{"formula": "gas-phase DEA reaction e⁻ + AgCl → Ag⁻ + Cl", "xc": "CCSD(T)//ωB97X-D3(BJ)", "remark": "not checked against measurements", "0 K thermochemical threshold energy [eV]": 1.85}
{"formula": "formation of the Mo(NH2)2⁺/O⁻ ion pair in electron collisions with free MoO(NH2)2 molecules", "xc": "ωB97M-V//ωB97X-D3(BJ)", "remark": "not checked against measurements; a ground state's spin is unsure", "0 K thermochemical threshold energy [eV]": 11.89}
{"formula": "electron-induced heterolytic cleavage FCN → CF⁻ + N⁺ in the gas phase", "case": "parent molecule: cyanogen fluoride", "xc": "B2GP-PLYP-D3(BJ)//ωB97X-D3(BJ)", "remark": "not checked against measurements", "0 K thermochemical threshold energy [eV]": 21.27}
{"formula": "gas-phase dissociative electron attachment e⁻ + Se(NMe2) → Se + NMe2⁻", "xc": "r2SCAN-D4//ωB97X-D3(BJ)", "remark": "not checked against measurements", "0 K thermochemical threshold energy [eV]": 2.06}
{"formula": "the gas-phase dissociative electron attachment e⁻ + GeCl3(dmp) → GeCl2(dmp) + Cl⁻", "case": "dmp: 3-dimethylaminopropyl", "xc": "r2SCAN-D4//ωB97X-D3(BJ)", "remark": "not checked against measurements", "0 K thermochemical threshold energy [eV]": 0.06}
{"formula": "gas-phase electron–SiH3(NSi2H6) collision process yielding the SiH2(NSi2H6)⁺ fragment ion, a neutral H atom and 2 free electrons", "xc": "B2GP-PLYP-D3(BJ)//ωB97X-D3(BJ)", "remark": "not checked against measurements", "0 K thermochemical threshold energy [eV]": 10.31}
{"formula": "gas-phase dissociative ionization e⁻ + SnPhCl3 → SnPhCl2⁺ + Cl + 2 e⁻", "xc": "PBE0-D3(BJ)//ωB97X-D3(BJ)", "remark": "not checked against measurements", "0 K thermochemical threshold energy [eV]": 11.08}
{"formula": "gas-phase dissociative ionization e⁻ + CF3C≡CH → CF3 + C2H⁺ + 2 e⁻", "case": "parent molecule: 3,3,3-trifluoropropyne", "xc": "r2SCAN-D4//ωB97X-D3(BJ)", "0 K thermochemical threshold energy [eV]": 16.44}
{"formula": "gas-phase dissociative ionization e⁻ + SiMe3(nPr) → SiMe2(nPr) + CH3⁺ + 2 e⁻", "xc": "CCSD(T)//ωB97X-D3(BJ)", "remark": "not checked against measurements", "0 K thermochemical threshold energy [eV]": 13.76}
{"formula": "gas-phase dissociative electron attachment e⁻ + AsH2(OEt) → AsH2 + OEt⁻", "xc": "PBE0-D3(BJ)//ωB97X-D3(BJ)", "remark": "not checked against measurements", "0 K thermochemical threshold energy [eV]": 1.19}
{"formula": "gas-phase EI fragmentation pathway IrH2F + e⁻ → IrHF + H⁺ + 2e⁻", "xc": "B2GP-PLYP-D3(BJ)//ωB97X-D3(BJ)", "remark": "not checked against measurements; a ground state's spin is unsure", "0 K thermochemical threshold energy [eV]": 16.69}
{"formula": "gas-phase dissociative electron attachment e⁻ + InMe2(NEt2) → InMe2 + NEt2⁻", "xc": "B2GP-PLYP-D3(BJ)//ωB97X-D3(BJ)", "remark": "not checked against measurements", "0 K thermochemical threshold energy [eV]": 2.05}
{"formula": "gas-phase dissociative ionization e⁻ + PH2(OEt) → PH(OEt)⁺ + H + 2 e⁻", "xc": "B2GP-PLYP-D3(BJ)//ωB97X-D3(BJ)", "remark": "not checked against measurements", "0 K thermochemical threshold energy [eV]": 10.88}
{"formula": "gas-phase EI fragmentation pathway CH2 + e⁻ → CH + H⁺ + 2e⁻", "xc": "ωB97M-V//ωB97X-D3(BJ)", "remark": "not checked against measurements", "0 K thermochemical threshold energy [eV]": 17.75}
{"formula": "gas-phase dissociative electron attachment e⁻ + TeH(NHMe) → Te(NHMe) + H⁻", "xc": "r2SCAN-D4//ωB97X-D3(BJ)", "remark": "not checked against measurements", "0 K thermochemical threshold energy [eV]": 1.78}
{"formula": "gas-phase electron–SF4 collision process yielding the SF3⁺ fragment ion, a neutral F atom and 2 free electrons", "xc": "B2GP-PLYP-D3(BJ)//ωB97X-D3(BJ)", "remark": "not checked against measurements", "0 K thermochemical threshold energy [eV]": 12.26}
{"formula": "the gas-phase dissociative ionization e⁻ + InMe2(iBu) → InMe(iBu) + CH3⁺ + 2 e⁻", "xc": "r2SCAN-D4//ωB97X-D3(BJ)", "remark": "not checked against measurements", "0 K thermochemical threshold energy [eV]": 12.58}
{"formula": "reaction MoOFCl(g) + e⁻ → MoOF⁻(g) + Cl(g)", "xc": "r2SCAN-D4//ωB97X-D3(BJ)", "remark": "not checked against measurements", "0 K thermochemical threshold energy [eV]": 3.31}
{"formula": "gas-phase dissociative electron attachment e⁻ + SnMe3I → SnMe2I + CH3⁻", "xc": "PBE0-D3(BJ)//ωB97X-D3(BJ)", "remark": "not checked against measurements", "0 K thermochemical threshold energy [eV]": 2.87}
{"formula": "the gas-phase dissociative ionization e⁻ + MoI5 → MoI4⁺ + I + 2 e⁻", "xc": "B2GP-PLYP-D3(BJ)//ωB97X-D3(BJ)", "remark": "not checked against measurements", "0 K thermochemical threshold energy [eV]": 8.62}
{"formula": "gas-phase dissociative ionization e⁻ + HfH(NMe2)2 → Hf(NMe2)2 + H⁺ + 2 e⁻", "xc": "B2GP-PLYP-D3(BJ)//ωB97X-D3(BJ)", "remark": "not checked against measurements", "0 K thermochemical threshold energy [eV]": 16.48}
{"formula": "the gas-phase dissociative ionization e⁻ + RuCl2(CO)3 → RuCl2(CO)2⁺ + CO + 2 e⁻", "xc": "PBE0-D3(BJ)//ωB97X-D3(BJ)", "remark": "not checked against measurements; a ground state's spin is unsure", "0 K thermochemical threshold energy [eV]": 10.75}
{"formula": "formation of the WFCl4⁺/Cl⁻ ion pair in electron collisions with free WFCl5 molecules", "xc": "B2GP-PLYP-D3(BJ)//ωB97X-D3(BJ)", "remark": "not checked against measurements", "0 K thermochemical threshold energy [eV]": 7.35}
{"formula": "gas-phase dissociative electron attachment e⁻ + SiF2(OEt) → SiF2 + OEt⁻", "xc": "CCSD(T)//ωB97X-D3(BJ)", "remark": "not checked against measurements", "0 K thermochemical threshold energy [eV]": 1.23}
{"formula": "gas-phase dissociative ionization e⁻ + RhMeCl → RhMe⁺ + Cl + 2 e⁻", "xc": "PBE0-D3(BJ)//ωB97X-D3(BJ)", "remark": "not checked against measurements", "0 K thermochemical threshold energy [eV]": 11.21}
{"formula": "gas-phase dissociative ionization e⁻ + HCOOMe → O2CH⁺ (rearranged) + CH3 + 2 e⁻", "case": "parent molecule: methyl formate", "xc": "ωB97M-V//ωB97X-D3(BJ)", "0 K thermochemical threshold energy [eV]": 11.31}
{"formula": "the gas-phase dissociative ionization e⁻ + InH(OMe) → InH + OCH3⁺ (rearranged) + 2 e⁻", "xc": "PBE0-D3(BJ)//ωB97X-D3(BJ)", "remark": "not checked against measurements", "0 K thermochemical threshold energy [eV]": 9.10}
{"formula": "gas-phase dissociative ionization e⁻ + CuH(hfac) → CuH⁺ + hfac + 2 e⁻", "case": "hfac: hexafluoroacetylacetonato", "xc": "B2GP-PLYP-D3(BJ)//ωB97X-D3(BJ)", "remark": "not checked against measurements", "0 K thermochemical threshold energy [eV]": 12.39}
{"formula": "gas-phase dissociative ionization e⁻ + Ga(C5Me5)Me → GaMe + C5Me5⁺ + 2 e⁻", "xc": "B2GP-PLYP-D3(BJ)//ωB97X-D3(BJ)", "remark": "not checked against measurements", "0 K thermochemical threshold energy [eV]": 7.95}
{"formula": "gas-phase dissociative ionization e⁻ + AsH2(vinyl) → AsH2 + C2H3⁺ + 2 e⁻", "xc": "ωB97M-V//ωB97X-D3(BJ)", "remark": "not checked against measurements", "0 K thermochemical threshold energy [eV]": 11.48}
{"formula": "gas-phase dissociative electron attachment e⁻ + GaCl2(OPh) → GaCl(OPh)⁻ + Cl", "xc": "B2GP-PLYP-D3(BJ)//ωB97X-D3(BJ)", "remark": "not checked against measurements", "0 K thermochemical threshold energy [eV]": 1.11}
{"formula": "the gas-phase dissociative ionization e⁻ + GaMe2(OSiH3) → GaMe2 + SiH3O⁺ (rearranged) + 2 e⁻", "xc": "ωB97M-V//ωB97X-D3(BJ)", "remark": "not checked against measurements", "0 K thermochemical threshold energy [eV]": 11.01}